Computed values

hexagonal LaFe$_{3}$Ge$_{2}$ (P6$_{3}$/mmc), FM / DFT (LDA) (remark: doubtful: the result may owe much to the strain of another method's geometry) / largest local spin magnetic moment μ$_{spin}$ 2.455 Bohr magnetons
Ti6MoAl5 (Cmmm) / EAM (force field) / lowest zone-center optical phonon frequency (negative if imaginary) 20.38 cm^-1
monoclinic ordered Mn$_{8}$Si$_{0.5}$Ge$_{0.5}$ (C2/m) / DFT (LDA) / mean density of states in a window of roughly ±0.4 eV centred on E$_{F}$ 1.260 states/eV per atom
orthorhombic Ag$_{2}$Tl (Cmcm) / DFT (PBEsol) / mean density of states in a window of roughly ±0.2 eV centred on E$_{F}$ 0.271 states/eV per atom / polycrystalline shear modulus in the Voigt-Reuss-Hill approximation 19.59 GPa / modulus of elasticity (Hill average) 53.67 GPa / ν$_{H}$ 0.370 / longitudinal acoustic velocity (polycrystalline average) 2.825 km/s / transverse wave speed c$_{T}$ in a polycrystalline solid 1.283 km/s
Sn4Ge2S3Te3 (P2/m), at 4.5 GPa / DFT (r2SCAN) / maximum first-shell S–neighbour separation r$_{max}$ 3.107 Å / relative volume variation -8.231 %
hexagonal TiZr$_{8}$ (P6/mmm) / MACE-MPA-0 (machine-learned potential) / elastic stiffness c44 28.51 GPa / ν$_{H}$ 0.325 / longitudinal acoustic velocity (polycrystalline average) 4.669 km/s / transverse wave speed c$_{T}$ in a polycrystalline solid 2.378 km/s / Θ$_{D}$ (elastic) 281.4 K
monoclinic C$_{10}$H$_{2}$I$_{2}$O$_{2}$S$_{2}$ (P2$_{1}$/c), P = 4.5 GPa / rVV10 (remark: without LO-TO splitting) / ω$_{max}$(Γ) 3146 cm^-1
orthorhombic Cs$_{2}$Na$_{2}$HfTe$_{4}$ (C222) / AM05 / ΔH$_{f}$ -1.0 eV atom⁻¹